compound, symmetry, system, functional, remark, result
CaNi2Ge2 (calcium nickel germanide), I4/mmm, "monocrystalline with (111) top facet, current flow along [1-10], zero surface specularity", r2SCAN + a Boltzmann size-effect model, not checked against measurements; its bulk resistivity comes from a calculation that missed its lab check, resistivity of a 5 nm wide square wire at 295 K 35.0 μΩ cm; resistivity of a 10 nm wide square wire at 295 K 27.3 μΩ cm; resistivity of a 20 nm wide square wire at 295 K 23.3 μΩ cm
Ca2Pd3Ge, R-3m, "(0001) top surface, current in that plane and perpendicular to [11-20], single crystal with fully diffuse surfaces", r2SCAN + a Boltzmann size-effect model, not checked against measurements; its bulk resistivity comes from a calculation that missed its lab check, resistivity of a 5 nm wide square wire at 295 K 74.6 μΩ cm; resistivity of a 10 nm wide square wire at 295 K 45.8 μΩ cm; resistivity of a 20 nm wide square wire at 295 K 31.1 μΩ cm
Pd2B (palladium boride), Pnnm, "single-crystalline, specularity parameter p = 0, average over crystal orientations", RPBE + a Boltzmann size-effect model, not checked against measurements; its bulk resistivity comes from a calculation that missed its lab check, resistivity of a 5 nm wide square wire at 295 K 44.3 μΩ cm; resistivity of a 10 nm wide square wire at 295 K 28.9 μΩ cm; resistivity of a 20 nm wide square wire at 295 K 21.2 μΩ cm; resistivity of a 50 nm wide square wire at 295 K 16.7 μΩ cm
Au3Cd intermetallic, Pm-3m, "(111) single crystal, in-plane transport perpendicular to [10-1], fully diffuse surface scattering (p = 0)", r2SCAN + a Boltzmann size-effect model, not checked against measurements; its bulk resistivity comes from a calculation that missed its lab check, resistivity of a 5 nm wide square wire at 295 K 24.0 μΩ cm; resistivity of a 10 nm wide square wire at 295 K 15.0 μΩ cm; resistivity of a 20 nm wide square wire at 295 K 10.5 μΩ cm
hexagonal MoP, -, "monocrystalline with (10-10) top facet, current flow along [0001], zero surface specularity", r2SCAN + a Boltzmann size-effect model, not checked against measurements; its bulk resistivity comes from a calculation that missed its lab check, resistivity of a 5 nm wide square wire at 295 K 21.9 μΩ cm; resistivity of a 10 nm wide square wire at 295 K 15.2 μΩ cm; resistivity of a 20 nm wide square wire at 295 K 11.9 μΩ cm
CaNiN (calcium nickel nitride), P42/mmc, "monocrystalline with (001) top facet, current flow along [100], zero surface specularity", r2SCAN + a Boltzmann size-effect model, not checked against measurements; its bulk resistivity comes from a calculation that missed its lab check, resistivity of a 5 nm wide square wire at 295 K 6.79 μΩ cm; resistivity of a 10 nm wide square wire at 295 K 4.77 μΩ cm; resistivity of a 20 nm wide square wire at 295 K 3.73 μΩ cm
A15 Mo3Si, Pm-3n, "(110) top surface, current in that plane and perpendicular to [001], single crystal with fully diffuse surfaces", r2SCAN + a Boltzmann size-effect model, not checked against measurements; its bulk resistivity comes from a calculation that missed its lab check, resistivity of a 5 nm wide square wire at 295 K 30.6 μΩ cm; resistivity of a 10 nm wide square wire at 295 K 21.6 μΩ cm; resistivity of a 20 nm wide square wire at 295 K 17.1 μΩ cm
LiRhAl2, Fm-3m, "averaged over orientations, single crystal with fully diffuse surfaces", PBEsol + a Boltzmann size-effect model, not checked against measurements; its bulk resistivity comes from a calculation that missed its lab check, resistivity of a 5 nm wide square wire at 295 K 24.5 μΩ cm; resistivity of a 10 nm wide square wire at 295 K 16.3 μΩ cm; resistivity of a 20 nm wide square wire at 295 K 12.1 μΩ cm; resistivity of a 50 nm wide square wire at 295 K 9.73 μΩ cm
ScCu2Si2, I4/mmm, "(101) top surface, current along [010], single crystal with fully diffuse surfaces", r2SCAN + a Boltzmann size-effect model, not checked against measurements; its bulk resistivity comes from a calculation that missed its lab check, resistivity of a 5 nm wide square wire at 295 K 48.4 μΩ cm; resistivity of a 10 nm wide square wire at 295 K 28.9 μΩ cm; resistivity of a 20 nm wide square wire at 295 K 18.8 μΩ cm
B27 TiSi, -, "(101) single crystal, in-plane transport perpendicular to [010], fully diffuse surface scattering (p = 0)", r2SCAN + a Boltzmann size-effect model, not checked against measurements; its bulk resistivity comes from a calculation that missed its lab check, resistivity of a 5 nm wide square wire at 295 K 85.4 μΩ cm; resistivity of a 10 nm wide square wire at 295 K 53.2 μΩ cm; resistivity of a 20 nm wide square wire at 295 K 36.6 μΩ cm
tetragonal WSi2, I4/mmm, "(100) single crystal, in-plane transport perpendicular to [010], fully diffuse surface scattering (p = 0)", r2SCAN + a Boltzmann size-effect model, not checked against measurements; its bulk resistivity comes from a calculation that missed its lab check, resistivity of a 5 nm wide square wire at 295 K 31.2 μΩ cm; resistivity of a 10 nm wide square wire at 295 K 21.6 μΩ cm; resistivity of a 20 nm wide square wire at 295 K 15.9 μΩ cm
Al5W intermetallic, P6322, "(10-10) single crystal, in-plane transport perpendicular to [-12-10], fully diffuse surface scattering (p = 0)", r2SCAN + a Boltzmann size-effect model, not checked against measurements; its bulk resistivity comes from a calculation that missed its lab check, resistivity of a 5 nm wide square wire at 295 K 92.6 μΩ cm; resistivity of a 10 nm wide square wire at 295 K 52.1 μΩ cm; resistivity of a 20 nm wide square wire at 295 K 31.8 μΩ cm
δ-Ni3Sb, -, "top surface (110), transport within that plane at right angles to [001], monocrystalline, completely diffuse boundary scattering, cell chosen with a < b", r2SCAN + a Boltzmann size-effect model, not checked against measurements; its bulk resistivity comes from a calculation that missed its lab check, resistivity of a 5 nm wide square wire at 295 K 33.2 μΩ cm; resistivity of a 10 nm wide square wire at 295 K 22.7 μΩ cm; resistivity of a 20 nm wide square wire at 295 K 17.4 μΩ cm
hexagonal WC, -, "monocrystalline with (10-10) top facet, current flow along [0001], zero surface specularity", r2SCAN + a Boltzmann size-effect model, not checked against measurements; its bulk resistivity comes from a calculation that missed its lab check, resistivity of a 5 nm wide square wire at 295 K 53.8 μΩ cm; resistivity of a 10 nm wide square wire at 295 K 34.4 μΩ cm; resistivity of a 20 nm wide square wire at 295 K 23.8 μΩ cm
CsCl-type CuPd, -, "single-crystalline, specularity parameter p = 0, average over crystal orientations", RPBE + a Boltzmann size-effect model, not checked against measurements; its bulk resistivity comes from a calculation that missed its lab check, resistivity of a 5 nm wide square wire at 295 K 25.4 μΩ cm; resistivity of a 10 nm wide square wire at 295 K 15.1 μΩ cm; resistivity of a 20 nm wide square wire at 295 K 9.79 μΩ cm; resistivity of a 50 nm wide square wire at 295 K 6.50 μΩ cm
LuPd2Si2, I4/mmm, "(001) top surface, current along [100], single crystal with fully diffuse surfaces", r2SCAN + a Boltzmann size-effect model, not checked against measurements; its bulk resistivity comes from a calculation that missed its lab check, resistivity of a 5 nm wide square wire at 295 K 56.9 μΩ cm; resistivity of a 10 nm wide square wire at 295 K 39.1 μΩ cm; resistivity of a 20 nm wide square wire at 295 K 30.2 μΩ cm
hexagonal Pd2Si, -, "(11-20) single crystal, in-plane transport perpendicular to [0001], fully diffuse surface scattering (p = 0)", r2SCAN + a Boltzmann size-effect model, not checked against measurements; its bulk resistivity comes from a calculation that missed its lab check; the phonons aren't converged, resistivity of a 5 nm wide square wire at 295 K 75.0 μΩ cm; resistivity of a 10 nm wide square wire at 295 K 49.0 μΩ cm; resistivity of a 20 nm wide square wire at 295 K 36.2 μΩ cm
CsCl-type RhMg, Pm-3m, "single-crystalline, specularity parameter p = 0, average over crystal orientations", r2SCAN with spin–orbit coupling + a Boltzmann size-effect model, not checked against measurements; its bulk resistivity comes from a calculation that missed its lab check, resistivity of a 5 nm wide square wire at 295 K 19.6 μΩ cm; resistivity of a 10 nm wide square wire at 295 K 12.0 μΩ cm; resistivity of a 20 nm wide square wire at 295 K 8.10 μΩ cm; resistivity of a 50 nm wide square wire at 295 K 5.77 μΩ cm
Rh2As, Fm-3m, "(110) top surface, current along [1-10], single crystal with fully diffuse surfaces", r2SCAN + a Boltzmann size-effect model, not checked against measurements; its bulk resistivity comes from a calculation that missed its lab check, resistivity of a 5 nm wide square wire at 295 K 25.9 μΩ cm; resistivity of a 10 nm wide square wire at 295 K 15.0 μΩ cm; resistivity of a 20 nm wide square wire at 295 K 9.55 μΩ cm
delta-AuSn, P63/mmc, "(11-20) top surface, current along [0001], single crystal with fully diffuse surfaces", r2SCAN + a Boltzmann size-effect model, not checked against measurements; its bulk resistivity comes from a calculation that missed its lab check, resistivity of a 5 nm wide square wire at 295 K 45.4 μΩ cm; resistivity of a 10 nm wide square wire at 295 K 29.3 μΩ cm; resistivity of a 20 nm wide square wire at 295 K 21.0 μΩ cm
D022-Ga3Ti, I4/mmm, "single-crystalline, specularity parameter p = 0, average over crystal orientations", PBEsol + a Boltzmann size-effect model, not checked against measurements; its bulk resistivity comes from a calculation that missed its lab check, resistivity of a 5 nm wide square wire at 295 K 39.1 μΩ cm; resistivity of a 10 nm wide square wire at 295 K 25.1 μΩ cm; resistivity of a 20 nm wide square wire at 295 K 18.1 μΩ cm; resistivity of a 50 nm wide square wire at 295 K 14.0 μΩ cm
9R Li, R-3m, "(10-11) top surface, current along [-12-10], single crystal with fully diffuse surfaces", r2SCAN + a Boltzmann size-effect model, not checked against measurements, resistivity of a 5 nm wide square wire at 295 K 27.2 μΩ cm; resistivity of a 10 nm wide square wire at 295 K 18.5 μΩ cm; resistivity of a 20 nm wide square wire at 295 K 13.9 μΩ cm
alpha-MoSi2, I4/mmm, "(101) top surface, current in that plane and perpendicular to [010], single crystal with fully diffuse surfaces", r2SCAN + a Boltzmann size-effect model, not checked against measurements; its bulk resistivity comes from a calculation that missed its lab check, resistivity of a 5 nm wide square wire at 295 K 93.0 μΩ cm; resistivity of a 10 nm wide square wire at 295 K 54.3 μΩ cm; resistivity of a 20 nm wide square wire at 295 K 33.9 μΩ cm
Al2Ti intermetallic, Cmmm, "(111)-oriented top face, current direction [10-1], single-crystalline, specularity p = 0, a axis shorter than b", r2SCAN + a Boltzmann size-effect model, not checked against measurements; its bulk resistivity comes from a calculation that missed its lab check, resistivity of a 5 nm wide square wire at 295 K 60.6 μΩ cm; resistivity of a 10 nm wide square wire at 295 K 38.6 μΩ cm; resistivity of a 20 nm wide square wire at 295 K 27.4 μΩ cm
CuBe, Pm-3m, "averaged over orientations, single crystal with fully diffuse surfaces", r2SCAN + a Boltzmann size-effect model, not checked against measurements; its bulk resistivity comes from a calculation that missed its lab check, resistivity of a 5 nm wide square wire at 295 K 16.4 μΩ cm; resistivity of a 10 nm wide square wire at 295 K 10.1 μΩ cm; resistivity of a 20 nm wide square wire at 295 K 6.85 μΩ cm; resistivity of a 50 nm wide square wire at 295 K 4.96 μΩ cm
NbAu2 intermetallic, P6/mmm, "monocrystalline with (0001) top facet, current flow along [11-20], zero surface specularity", PBEsol + a Boltzmann size-effect model, not checked against measurements; its bulk resistivity comes from a calculation that missed its lab check; the phonons aren't converged; the lattice has imaginary phonons at 295 K in one or more functionals, resistivity of a 5 nm wide square wire at 295 K 74.1 μΩ cm; resistivity of a 10 nm wide square wire at 295 K 49.7 μΩ cm; resistivity of a 20 nm wide square wire at 295 K 36.8 μΩ cm
CaCu5-type Cu5La, -, "single-crystalline, specularity parameter p = 0, average over crystal orientations", r2SCAN + a Boltzmann size-effect model, not checked against measurements; its bulk resistivity comes from a calculation that missed its lab check; the phonons aren't converged, resistivity of a 5 nm wide square wire at 295 K 51.4 μΩ cm; resistivity of a 10 nm wide square wire at 295 K 39.1 μΩ cm; resistivity of a 20 nm wide square wire at 295 K 32.9 μΩ cm; resistivity of a 50 nm wide square wire at 295 K 29.4 μΩ cm
beta-LiPb, Pm-3m, "(110) top surface, current in that plane and perpendicular to [001], single crystal with fully diffuse surfaces", PBEsol + a Boltzmann size-effect model, not checked against measurements; its bulk resistivity comes from a calculation that missed its lab check; the phonons aren't converged; the lattice has imaginary phonons at 295 K in one or more functionals, resistivity of a 5 nm wide square wire at 295 K 32.6 μΩ cm; resistivity of a 10 nm wide square wire at 295 K 21.9 μΩ cm; resistivity of a 20 nm wide square wire at 295 K 16.9 μΩ cm
WC-type TaN, -, "single-crystalline, specularity parameter p = 0, average over crystal orientations", PBEsol + a Boltzmann size-effect model, not checked against measurements; its bulk resistivity comes from a calculation that missed its lab check, resistivity of a 5 nm wide square wire at 295 K 409 μΩ cm; resistivity of a 10 nm wide square wire at 295 K 224 μΩ cm; resistivity of a 20 nm wide square wire at 295 K 129 μΩ cm; resistivity of a 50 nm wide square wire at 295 K 69.7 μΩ cm
Li5Ni3N3 (lithium nickel nitride), P-62m, "monocrystalline with (10-10) top facet, current flow along [0001], zero surface specularity", r2SCAN + a Boltzmann size-effect model, not checked against measurements; its bulk resistivity comes from a calculation that missed its lab check, resistivity of a 5 nm wide square wire at 295 K 2.21 μΩ cm; resistivity of a 10 nm wide square wire at 295 K 1.60 μΩ cm; resistivity of a 20 nm wide square wire at 295 K 1.28 μΩ cm
MgCu2-type LuAl2, -, "monocrystalline with (111) top facet, current flow along [10-1], zero surface specularity", r2SCAN + a Boltzmann size-effect model, not checked against measurements; its bulk resistivity comes from a calculation that missed its lab check, resistivity of a 5 nm wide square wire at 295 K 49.3 μΩ cm; resistivity of a 10 nm wide square wire at 295 K 34.7 μΩ cm; resistivity of a 20 nm wide square wire at 295 K 27.4 μΩ cm
L12 Ag3Mg, -, "(111) single crystal, in-plane transport perpendicular to [10-1], fully diffuse surface scattering (p = 0)", r2SCAN + a Boltzmann size-effect model, not checked against measurements; its bulk resistivity comes from a calculation that missed its lab check, resistivity of a 5 nm wide square wire at 295 K 21.6 μΩ cm; resistivity of a 10 nm wide square wire at 295 K 12.2 μΩ cm; resistivity of a 20 nm wide square wire at 295 K 7.48 μΩ cm